First-principles data

Calculations on the band of the symmetric Si-C stretch of CH3 bonded to Si (mixed with the Si-N stretch of N bonded to two C and Si; one mode per cell) at the reacting site after the step N-H* + SiMe2(NMe2)2 → N-SiMe2(NMe2)* + HNMe2 on β-Si₃N₄(0001) surface terminated with 6.0 NH₂ and 6.0 NH per nm² (1.5 nm² cell) with rev-vdW-DF2 (remark: not checked against measurements; the product may have lower forms) yield an I_IR per cell (E ⊥ surface) of 1.2 km/mol.
Calculations on an O atom (bonded to 1 In, 1 Ga and 2 Zn; 3.40 Å from the defect) at an O vacancy (charge 0; the missing O was bonded to 1 In, 1 Ga and 1 Zn; nearest metals Ga at 1.5 Å, Zn at 1.6 Å, In at 2.2 Å, Zn at 3.3 Å and Zn at 3.4 Å) in amorphous 2:1:2 indium-gallium-zinc oxide with r²SCAN (remark: not checked against measurements; a learned potential made the glass; with the core hole its sign may differ) yield an initial-state O 1s core-level binding energy shift relative to the O average in the defect-free film of 0.75 eV and an initial-state ΔBE(O 1s) vs. the same atom without the defect of -0.11 eV.
With PBEsol ΔSCF on r2SCAN+rVV10 geometries, we obtain for a surface Mo atom (bonded to 10 Mo, and to Cl and Ti of the adsorbate; 1.1 Å below the adsorbate-free surface's top heavy atom) beside reacted TiCl4 (split into Cl2Ti (on Mo and O) and 2 × Cl (on Mo)) on Mo(110) surface with a 1/2 ML (2×1) oxygen overlayer in threefold sites (coverage 0.89 per nm²) (remark: its lab check passed, but had no case like this; other products may be lower) a binding energy of the Mo 3d5/2 photoemission line (zero at the Fermi level, calibrated using one measured line) of 227.80 eV and a Mo 3d5/2 CLS relative to the substrate component of -0.10 eV.
Calculations on polar orthorhombic (Pca21) Hf0.5Zr0.5O2 with La on 6.25% of the cation sites and Ta on 6.25% of the cation sites ((001) film at 0% biaxial strain, one quasi-random Hf14Zr14La2Ta2O64 cell) with r2SCAN+rVV10 (remark: not checked against measurements) yield an a of 5.272 Å, a b-axis lattice parameter of 5.079 Å and a lattice constant c of 5.099 Å.
Calculations on the aqueous silicon nitride etch step in which water breaks the Si-N bond of the model cluster Si(OH)₃-N(SiH₃)₂ with the help of F⁻ (3 further explicit waters, etchant at 1 mol/L, direct path with no adduct) with PBE0-D3(BJ)/SMD//B3LYP-D4 (remark: this method missed its lab check; ωB97M-V's Si-N barriers are far below those from measured etch rates) yield an effective activation Gibbs energy at 25 °C (maximum rise above the lowest preceding minimum, reactants included) of 97.7 kJ/mol and a log10 k (Eyring, per bond, k in s⁻¹, 25 °C, 1 M etchant) of -4.3.
With r2SCAN+rVV10//rev-vdW-DF2, we obtain for PF* → F* + P* on Ni/Si-terminated NiSi(111) (remark: not checked against measurements) an energy of reaction with all species adsorbed separately of -1.90 eV.
With RPBE ΔSCF on r2SCAN+rVV10 geometries, we obtain for an S atom (in SH; bonded to H, and to Si and Ti of the surface) of reacted H2S (split into SH (on Si and Ti) and H (on Si and Ti)) on bare TiSi₂ (001) substrate (C54 phase) (coverage 0.64 per nm²) (remark: its lab check passed, but had no case like this; the thin slab distorts; the surface is metastable, as it has a lower form; other products may be lower) a binding energy of the S 2p3/2 photoemission line (zero at the Fermi level, calibrated using one measured line) of 162.51 eV.
Calculations on gaseous SiF(SH) (name: fluoro(sulfanyl)silicon) with ωB97M-V//ωB97X-D3(BJ) yield a Si 3s character of the orbital vacated on vertical ionization of 32 %, a S 3p character of the orbital vacated on vertical ionization of 31 %, a Si 3p character of the orbital vacated on vertical ionization of 26 %, a F 2p character of the orbital vacated on vertical ionization of 7 %, a weight of the vertical-ionisation hole orbital outside the span of the occupied free-atom shells of 4 % and an RMS radius of the orbital vacated by vertical ionization of 1.8 Å.
Calculations on a Cl atom (in Cl2OV; bonded to V; one of 2 alike) of the adsorbed product of the step O-H* + VOCl3 → O-VOCl2* + HCl on (101) surface of α-cristobalite SiO₂ with a single-silanol density of 4.9 nm⁻² (coverage 0.61 per nm²) with r2SCAN+rVV10 (remark: the product may have lower forms) yield a bond length d(Cl-V) of 2.14 Å and a vertical position with respect to the top non-H surface atom prior to adsorption of 3.1 Å.
Calculations on the gas-phase dissociative electron attachment e⁻ + TaOBr → TaBr⁻ + O with PBE0-D3(BJ)//ωB97X-D3(BJ) (remark: not checked against measurements; a ground state's spin is unsure) yield a thermochemical threshold at 0 K of 6.66 eV.
With r2SCAN on r2SCAN+rVV10 geometries, we obtain for one CO2 molecule in OSG (SiCOH) with two methyl groups per three Si atoms (modeled as Si₂₇C₁₈O₄₅H₅₄) (at one cell's lowest site, centred 2.53 Å from the nearest atom of the undisturbed glass, closest contact O to H 2.45 Å) (remark: not checked against measurements; the glass is a bond-switching model) a gas insertion energy E_ins (w.r.t. the free gas, negative for binding) of -0.10 eV.
Calculations on the 11 O atoms (those within 4 Å of the defect) at an O vacancy (charge +2; the missing O was bonded to 1 In and 2 Ga; nearest metals In at 2.5 Å, Ga at 2.6 Å, Ga at 2.8 Å, Zn at 3.3 Å and Zn at 3.3 Å) in InGaZnO₄ (amorphous, low density, 4.75 g/cm³) with r²SCAN (remark: not checked against measurements; a learned potential made the glass; without the cell's charged background, about 0.2 eV higher per unit of positive charge) yield a mean O 1s binding energy shift in the initial-state approximation, relative to the same atoms without the defect of 0.32 eV.
Calculations on gaseous AsH2(NCO) (name: (isocyanato)arsine) with PBE0-D3(BJ)//ωB97X-D3(BJ) (remark: not checked against measurements) yield a vertical ionization potential of 9.92 eV, an ionization energy (adiabatic) of 9.51 eV, an adiabatic electron affinity of 0.68 eV and a vertical detachment energy (VDE) of the anion of 2.60 eV.
With r²SCAN, we obtain for an O atom (bonded to 2 In and 1 Zn; 3.18 Å from the defect) at an O vacancy holding two H (charge +2; as one H on metal and a hydroxyl; the missing O was bonded to 1 Ga and 3 Zn; nearest metals Ga at 1.8 Å, Zn at 2.1 Å, Zn at 2.3 Å, Zn at 2.8 Å and Zn at 3.3 Å) in amorphous 1:3:6 indium-gallium-zinc oxide (remark: not checked against measurements; a learned potential made the glass; the structure isn't a minimum in HSE06; without the cell's charged background, about 0.2 eV higher per unit of positive charge; with the core hole its sign may differ) an initial-state O 1s core-level binding energy shift relative to the O average in the defect-free film of 0.07 eV and an initial-state ΔBE(O 1s) vs. the same atom without the defect of 0.28 eV.
With binary-encounter-Bethe (BEB) theory on Hartree-Fock orbitals with an ωB97M-V threshold, we obtain for gaseous BH2(NH2) (name: aminoborane) (remark: not checked against measurements) a Maxwellian EII rate coefficient at kT_e = 2 eV of 7.4e-17 m³/s, a Maxwellian EII rate coefficient at kT_e = 3 eV of 7.5e-16 m³/s, a Maxwellian EII rate coefficient at kT_e = 5 eV of 5.7e-15 m³/s and a Maxwellian EII rate coefficient at kT_e = 10 eV of 3.3e-14 m³/s.
Calculations on Sn at the Si position in ordered Ge₀.₂₅Si₀.₇₅ [P4̄m2, no. 115] (an ordered alloy, on the 2g site with 2 Si + 2 Ge neighbours at a mean 2.38 Å, with the pure elements as reservoirs) with HSE (remark: not checked against measurements) yield a defect formation energy E^f for a mid-gap Fermi level of 0.49 eV, a q minimizing the formation energy E_f(q) at E_F = E_g/2 above the VBM of 0.00 e and a formation energy (charge 0, Fermi level at VBM) of 0.49 eV.